| Crystal | Space group | System | Method | Remark | Result |
|---|---|---|---|---|---|
| Tl₂MnSiSe₄ | I4̄2m, tetragonal | neutral Tl on the Si site, 32-atom cell, from the pure elements | DFT-r2SCAN | not the ground state | formation energy E_f 1.86 eV |
| MnAgAl₂ | P4/mmm, tetragonal | Cu on the Mn site, 1 in 8 | DFT-PBEsol | - | N(E) within ~0.4 eV of EF 0.516 states/eV per atom; spin polarization near the Fermi level -30.09 %; total spin moment ms of the cell 12.58 μ_B; largest atomic spin magnetic moment 2.065 μ_B |
| Ca₄S₃ | R3̄m, rhombohedral | (101̄1) face, 10.2 Å film | r²SCAN+D3(BJ)-ATM | - | N(E) within ~0.2 eV of EF 0.312 states/eV per atom |
| V2CAs2 | R-3m | sheet, 2 layers | PBEsol+DMFT | - | largest paramagnetic-state d-shell local moment at long times 0.163 μ_B; highest instantaneous on-site magnetic moment of the d electrons 1.779 μ_B; quasi-particle mass in units of the bare band mass 1.151 |
| Cs₃CdCl₅ | I4/mcm, tetragonal | - | r²SCANh | - | calculated maximum bandgap in the neighbourhood of the Fermi energy 4.910 eV; calculated energy separation between the highest filled and lowest empty states 4.910 eV |
| MnCr₂TeO₈ | Cmmm, orthorhombic | neutral vacant Cr site, 24-atom cell | DFT-r2SCAN | not the ground state | average displacement of first-nearest-neighbor atoms away from the defect site 0.101 Å; maximum change in position of a host atom 0.222 Å |
| RaI₄ | P1̄, triclinic | (100) face, 11.6 Å film | DFT-PBEsol | - | IP 5.76 eV |
| Nb4SnC2P | P-6m2 | Bi substituting for Sn, 1 in 4 | r²SCAN+SOC | - | N(E) within ~0.4 eV of EF 0.423 states/eV per atom |
| ordered In₀.₂Al₀.₈P₀.₄As₀.₆ | Cm, monoclinic | - | DFT-HSE06 | - | calculated maximum bandgap in the neighbourhood of the Fermi energy 2.146 eV; calculated energy separation between the highest filled and lowest empty states 2.146 eV |
| Ti₄Mo | P1̄, triclinic | neutral vacant Ti site (next to 4 Mo and 10 Ti), 30-atom cell | DFT-HSE06 | - | N(E) within ~0.4 eV of EF 0.911 states/eV per atom |
| SrZnSi | P6₃/mmc, hexagonal | - | PET-OMAD-S (machine-learned potential) | - | volume per atom 23.0 Å³ per atom |
| ordered InTe₀.₃₇₅Se₀.₅S₀.₁₂₅ | Pm, monoclinic | neutral interstitial O atom, 32-atom cell, from the pure elements | MS1 | doubtful: it includes the strain energy of another functional's geometry | formation energy E_f -1.61 eV |
| Ba₃Sr₃Mg₃ZnHg₂N₃ | Pmmm, orthorhombic | - | DFT-r2SCAN | - | N(E) within ~0.4 eV of EF 0.620 states/eV per atom; largest normal-mode wavenumber at the simulation cell's Brillouin-zone center 563.1 cm⁻¹; BaSrMgZnN–BaSrMgHgN mixing energy (Pmmm endmembers as reference) 0.508 meV/atom |
| Y3RuAl3Sn2 | P31m | - | rev-vdW-DF2 | - | N(E) within ~0.4 eV of EF 0.387 states/eV per atom |
| WTi₃Mo₂C₆ | C2/m, monoclinic | - | DFT-HSE06 | - | N(E) within ~0.4 eV of EF 0.247 states/eV per atom |
| In₂AlAs₃ | P1, triclinic | Ga on the In site (site 1 of 4), 1 in 12 | DFT-HSE06 | - | calculated maximum bandgap in the neighbourhood of the Fermi energy 1.089 eV; calculated energy separation between the highest filled and lowest empty states 1.089 eV |
| BaCdOSe | P63mc | In substituting for Cd, 1 in 8 | DFT-r2SCAN | - | lattice parameter a 4.344 Å; cell parameter along the c axis 12.58 Å; avg. dopant–NN distance 2.062 Å; relative change in mean atomic volume 0.935 % |
| CuCdGaS₃ | Cm, monoclinic | - | DFT-PBEsol | - | ΔHf -0.61 eV/atom |
| ZnGePAs | Cc | Se substituting for P, 1 in 8 | DFT-r2SCAN | - | calculated maximum bandgap in the neighbourhood of the Fermi energy 0.861 eV; calculated energy separation between the highest filled and lowest empty states 0.000 eV |
| FeAuSb₄ | P2/m, monoclinic | (110) face, 6.3 Å film | DFT-PBEsol | - | surface energy σ 0.64 J m-2 |
| CaLa3Bi4 | Pm-3m | Sr substituting for La, 1 in 12 | DFT-PBEsol | - | substitutional energy 1.00 eV |
| InRhF₆ | C2/m, monoclinic | nanosheet, 2 layers | HSE12 | - | CBM effective mass 1.09 m_e |
| Ra₂CaWO₆ | Fm3̄m, cubic | - | MS0 | doubtful: it includes the strain energy of another functional's geometry | ΔHf -2.90 eV/atom |
| Ba2SrB2O6 | C2/m | - | DFT-PBEsol | - | incompressibility 82 GPa |
| Cu7Al3 | C2/m | - | DFT-HSE06 | - | N(E) within ~0.2 eV of EF 0.213 states/eV per atom |
| ordered ZrSe₀.₅Te₀.₂₅S₁.₂₅ | Cm, monoclinic | - | r²SCAN+D3(BJ) | - | D_calc 4.509 g/cm3; average nearest-neighbor distance ⟨dNN⟩ 2.603 Å; lattice parameter a 12.38 Å; length of lattice vector b 7.468 Å; cell parameter along the c axis 8.797 Å; lattice angle β of the conventional cell 132.8 degrees |
| Bi₂InSe₄I | C2/m, monoclinic | neutral native I interstitial, 24-atom cell, from the pure elements | DFT-HSE06 | doubtful: it includes the strain energy of another functional's geometry | formation energy E_f 1.93 eV |
| Zn₂AlNO₂ | Cmc2₁, orthorhombic | Pb on the Al site, 1 in 6 | DFT-HSE06 | doubtful: the moment doesn't fit the electron count, so bands are partly filled on this k-mesh | calculated maximum bandgap in the neighbourhood of the Fermi energy 1.323 eV; calculated energy separation between the highest filled and lowest empty states 0.000 eV; total spin moment ms of the cell 0.750 μ_B; largest atomic spin magnetic moment 0.159 μ_B |
| TaFe | Pm3̄m, cubic | (110) face, 10.7 Å film | DFT-r2SCAN | doubtful | orbital moment m_orb of the most strongly magnetic element 0.035 μ_B |
| Ga5P2AsSb2 | Imm2 | - | DFT-PBEsol | - | lowest optical-branch frequency at the BZ center (negative for an imaginary mode) 46.63 cm⁻¹ |
| ordered In₀.₅Ga₀.₅Al₂NP₂ | Cm, monoclinic | - | DFT-PBEsol | doubtful | static εr 12.7 |
| Ba2LaTaO6 | R-3 | N substituting for O, 1 in 18 | TM | doubtful: it includes the strain energy of another functional's geometry | substitutional energy 5.26 eV |